Calculated properties

Compound & Case & Method & Remark & Result \\
\hline
deprotonation of [Zn(C2H6O7P2)(H2O)4] to [Zn(C2H5O7P2)(H2O)4]⁻ and H⁺ in aqueous solution & ligand, in any protonation state: 1-hydroxyethane-1,1-diphosphonate & ωB97M-V/C-PCM//B3LYP-D4 with no outer waters and a literature proton hydration energy & the same calculation in ωB97M-V/SMD missed its lab check & pKa at 25 °C 7.0 \\
solution equilibrium [Zr(C2H3O2)(OH)(H2O)5]^2+ + H2O <=> [Zr(C2H3O2)(OH)2(H2O)5]^+ + H^+ (water as solvent) & ligand, in any protonation state: acetate & DLPNO-CCSD(T)/CBS//B3LYP-D4 plus ωB97M-V/SMD solvation with no outer waters and a literature proton hydration energy & the same calculation in ωB97M-V/SMD missed its lab check; the method's mean absolute error on like measurements is 4.4 log units & pKa at 25 °C 4.5 \\
dissociation of [Au(C2O4)(H2O)]⁻ into [Au(C2O4)(OH)]²⁻ and H⁺ in water & ligand, in any protonation state: oxalate & ωB97M-V/SMD//B3LYP-D4 with 12 explicit outer waters plus a DLPNO-CCSD(T) correction found without them & the same calculation in ωB97M-V/SMD missed its lab check; the method's mean absolute error on like measurements is 1.9 log units & pKa at 25 °C 8.0 \\
deprotonation of [Cd(C2H6O7P2)(H2O)4] to [Cd(C2H5O7P2)(H2O)4]⁻ and H⁺ in aqueous solution & ligand, in any protonation state: 1-hydroxyethane-1,1-diphosphonate & r²SCAN-D4/SMD//B3LYP-D4 with no outer waters and a literature proton hydration energy & the same calculation in ωB97M-V/SMD missed its lab check; the method's mean absolute error on like measurements is 4.0 log units & pKa at 25 °C 6.5 \\
reaction [Ag(C2O4)(H2O)2]⁻(aq) ⇌ [Ag(C2O4)(OH)]²⁻(aq) + H2O + H⁺(aq) & ligand, in any protonation state: oxalate & r²SCAN-D4/SMD//B3LYP-D4 with 12 explicit outer waters & the same calculation in ωB97M-V/SMD missed its lab check; the method's mean absolute error on like measurements is 2.6 log units & pKa at 25 °C 6.9 \\
dissociation of [Au(SO4)(H2O)]⁻ into [Au(SO4)(OH)]²⁻ and H⁺ in water & ligand, in any protonation state: sulfate & PBE0-D3(BJ)/SMD//B3LYP-D4 with no outer waters and a literature proton hydration energy & the same calculation in ωB97M-V/SMD missed its lab check; the method's mean absolute error on like measurements is 4.1 log units & pKa at 25 °C 5.7 \\
dissociation of aqueous [Bi(C2H5NO2)(OH)(H2O)3]²⁺ into [Bi(C2H4NO2)(OH)(H2O)3]⁺ and H⁺ & ligand, in any protonation state: glycinate & r²SCAN-D4/SMD//B3LYP-D4 with no outer waters and a literature proton hydration energy & the same calculation in ωB97M-V/SMD missed its lab check; the method's mean absolute error on like measurements is 4.0 log units & pKa at 25 °C 1.4 \\
the aqueous equilibrium [Ge(H3SiO4)2(OH)2] + H2O ⇌ [Ge(H3SiO4)2(OH)3]⁻ + H⁺ & ligand, in any protonation state: silicate & ωB97M-V/C-PCM//B3LYP-D4 with no outer waters and a literature proton hydration energy & the same calculation in ωB97M-V/SMD missed its lab check & pKa at 25 °C 5.5 \\
the aqueous equilibrium [Ca(H3SiO4)(H2O)6]⁺ ⇌ [Ca(H2SiO4)(H2O)6] + H⁺ & ligand, in any protonation state: silicate & ωB97M-V/C-PCM//B3LYP-D4 with no outer waters and a literature proton hydration energy & the same calculation in ωB97M-V/SMD missed its lab check & pKa at 25 °C 14.6 \\
reaction [Au(C6H5N3)(H2O)]⁺(aq) ⇌ [Au(C6H4N3)(H2O)](aq) + H⁺(aq) & ligand, in any protonation state: benzotriazole & LC-ωPBE-D3(BJ)/SMD//B3LYP-D4 with no outer waters and a literature proton hydration energy & the same calculation in ωB97M-V/SMD missed its lab check; the method's mean absolute error on like measurements is 4.1 log units & pKa at 25 °C 5.8 \\
reaction [Ag(C3H2O4)(H2O)2]⁻(aq) ⇌ [Ag(C3H2O4)(OH)]²⁻(aq) + H2O + H⁺(aq) & ligand, in any protonation state: malonate & PBE0-D3(BJ)/SMD//B3LYP-D4 with no outer waters and a literature proton hydration energy & the same calculation in ωB97M-V/SMD missed its lab check; the method's mean absolute error on like measurements is 4.1 log units & pKa at 25 °C 12.5 \\
dissociation of [Zn(C10H13N2O8)]⁻ into [Zn(C10H12N2O8)]²⁻ and H⁺ in water & ligand, in any protonation state: ethylenediaminetetraacetate & r²SCAN-D4/SMD//B3LYP-D4 with no outer waters and a literature proton hydration energy & the same calculation in ωB97M-V/SMD missed its lab check; the method's mean absolute error on like measurements is 4.0 log units & pKa at 25 °C 2.7 \\
H⁺ release from aqueous [Co(C2H6O7P2)(H2O)4]⁺ with elimination of H2O to form dissolved [Co(C2H5O7P2)(H2O)3] & ligand, in any protonation state: 1-hydroxyethane-1,1-diphosphonate & PBE0-D3(BJ)/SMD//B3LYP-D4 with 12 explicit outer waters & the same calculation in ωB97M-V/SMD missed its lab check; the method's mean absolute error on like measurements is 2.2 log units; a ligand is largely a radical, so the oxidation state is only formal & pKa at 25 °C -5.1 \\
the aqueous equilibrium [As(HPO4)(OH)4]⁻ ⇌ [AsO2(HPO4)(OH)]²⁻ + H2O + H⁺ & ligand, in any protonation state: phosphate & LC-ωPBE-D3(BJ)/SMD//B3LYP-D4 with no outer waters and a literature proton hydration energy & the same calculation in ωB97M-V/SMD missed its lab check; the method's mean absolute error on like measurements is 4.1 log units & pKa at 25 °C 4.7 \\
solution equilibrium [Y(C2HO4)(H2O)6]^2+ + H2O <=> [Y(C2O4)(H2O)7]^+ + H^+ (water as solvent) & ligand, in any protonation state: oxalate & ωB97M-V/SMD//B3LYP-D4 with 12 explicit outer waters & this method missed its lab check; the method's mean absolute error on like measurements is 1.6 log units & pKa at 25 °C -2.7; standard Gibbs energy of reaction at 25 °C -15.6 kJ/mol \\
dissociation of aqueous [Au(C5H7O2)(H2O)3]²⁺ into [Au(C5H7O2)(OH)(H2O)2]⁺ and H⁺ & ligand, in any protonation state: acetylacetonate & PBE0-D3(BJ)/SMD//B3LYP-D4 with no outer waters and a literature proton hydration energy & the same calculation in ωB97M-V/SMD missed its lab check; the method's mean absolute error on like measurements is 4.1 log units; a structure keeps a stray imaginary mode & pKa at 25 °C -7.8 \\